## Si-O bond-breaking reaction in wet etching of As-doped oxide (modeled as a SiF3-OAs(OH)2 cluster) by aqueous OH⁻, 3 further explicit waters, etchant at 1 mol/L, associative path
B3LYP-D4/C-PCM results
remark: this method missed its lab check
ΔG at 25 °C from the lower to the upper of the two points defining the ωB97M-V barrier: 61.2 kJ/mol

## aqueous cleavage of the Si-Si bond of Si(OH)-Si at a corner of a ten-atom cage cut from silicon and capped with H, as on a (111) face (a cluster model of silicon) by HF, 3 further explicit waters, etchant at 1 mol/L, associative path
B3LYP-D4/C-PCM results
remark: this method missed its lab check; rough, as its top isn't a saddle
ΔG at 25 °C from the lower to the upper of the two points defining the ωB97M-V barrier: 104.3 kJ/mol

## joint attack of aqueous HF and H3O⁺ on cluster-modeled low-k organosilicate (Si(OSiH3)2(CH3)-OSiH3) with Si-O bond rupture, 3 further explicit waters, etchant at 1 mol/L, its parts already together, direct path with no adduct
B3LYP-D4/C-PCM results
remark: this method missed its lab check
ΔG at 25 °C from the lower to the upper of the two points defining the ωB97M-V barrier: 92.1 kJ/mol

## Ge–Si oxidation by H2SO5(aq) in SiGe modeled as the GeH2(SiH3)-SiH3 cluster, 3 further explicit waters, etchant at 1 mol/L, its parts already together, one-step oxidation
B3LYP-D4/C-PCM results
remark: this method missed its lab check; ωB97M-V's barriers for Ge and SiGe are far above those from measured etch rates
ΔG at 25 °C from the lower to the upper of the two points defining the ωB97M-V barrier: 108.9 kJ/mol

## Si–N bond cleavage in the silicon nitride cluster model Si(NHSiH3)2F-NHSiH3 by HF with HCl in aqueous solution, 3 further explicit waters, etchant at 1 mol/L, its parts already together, associative path
B3LYP-D4/C-PCM results
remark: this method missed its lab check; ωB97M-V's Si-N barriers are far below those from measured etch rates
ΔG at 25 °C from the lower to the upper of the two points defining the ωB97M-V barrier: 42.2 kJ/mol

## breaking of the Ga-O bond in [Ga(OH)3-OSi(OH)3]⁻ (a model cluster for gallium silicate) by HF in aqueous solution, 3 further explicit waters, etchant at 1 mol/L, a path on which the metal first binds the new group
B3LYP-D4/C-PCM results
remark: this method missed its lab check; the metal has fewer neighbors than in many solids, so may react far more easily than its film; the metal may hold too few waters; ωB97M-V's barriers on metals are below measured ones; forms with a further bridge, which can be much lower, were left out
ΔG at 25 °C from the lower to the upper of the two points defining the ωB97M-V barrier: 53.0 kJ/mol

## the aqueous cleavage of the Mo-O bond of MoO2(OH)-OMoO2OH (a cluster model of MoO3) by Cl⁻, 3 further explicit waters, etchant at 1 mol/L, a path on which the metal first binds the new group
B3LYP-D4/C-PCM results
remark: this method missed its lab check; the metal has fewer neighbors than in many solids, so may react far more easily than its film; the metal may hold too few waters; ωB97M-V's barriers on metals are below measured ones; forms with a further bridge, which can be much lower, were left out
ΔG at 25 °C from the lower to the upper of the two points defining the ωB97M-V barrier: 33.9 kJ/mol

## cleavage of the Ge–H bond in the SiGe cluster model Ge(SiH3)3–H by HF in aqueous solution, 3 further explicit waters, etchant at 1 mol/L, direct path with no adduct
B3LYP-D4/C-PCM results
remark: this method missed its lab check; ωB97M-V's barriers for Ge and SiGe are far above those from measured etch rates
ΔG at 25 °C from the lower to the upper of the two points defining the ωB97M-V barrier: 146.2 kJ/mol

## breaking of the Ta-O bond in a cluster model of Ta2O5, TaO(OH)2-OTaO(OH)2, on reaction with Cl⁻ in the aqueous phase, 3 further explicit waters, etchant at 1 mol/L, a path on which the metal first binds the new group
B3LYP-D4/C-PCM results
remark: this method missed its lab check; the metal has fewer neighbors than in many solids, so may react far more easily than its film; the metal may hold too few waters; ωB97M-V's barriers on metals are below measured ones; forms with a further bridge, which can be much lower, were left out
ΔG at 25 °C from the lower to the upper of the two points defining the ωB97M-V barrier: 58.0 kJ/mol

## Si-N bond breaking by HF(aq) together with H3O⁺(aq) in a cluster model of polysilazane or H-rich silicon nitride (SiH3-NHSiH3), 3 further explicit waters, etchant at 1 mol/L, its parts already together, associative path
B3LYP-D4/C-PCM results
remark: this method missed its lab check; ωB97M-V's Si-N barriers are far below those from measured etch rates
ΔG at 25 °C from the lower to the upper of the two points defining the ωB97M-V barrier: 36.2 kJ/mol

## breaking of the Zr-O bond in a cluster model of ZrO2, ZrF3-OZr(OH)3, on reaction with F⁻ in the aqueous phase, 3 further explicit waters, etchant at 1 mol/L, a path on which the metal first binds the new group
B3LYP-D4/C-PCM results
remark: this method missed its lab check; the metal has fewer neighbors than in many solids, so may react far more easily than its film; the metal may hold too few waters; ωB97M-V's barriers on metals are below measured ones; forms with a further bridge, which can be much lower, were left out
ΔG at 25 °C from the lower to the upper of the two points defining the ωB97M-V barrier: 70.8 kJ/mol

## the aqueous cleavage of the Si-N bond of Si(NHSiH3)2(OH)-NHSiH3 (a cluster model of silicon nitride) by two HF, 3 further explicit waters, etchant at 1 mol/L, its parts already together, associative path
B3LYP-D4/C-PCM results
remark: this method missed its lab check; ωB97M-V's Si-N barriers are far below those from measured etch rates
ΔG at 25 °C from the lower to the upper of the two points defining the ωB97M-V barrier: 45.3 kJ/mol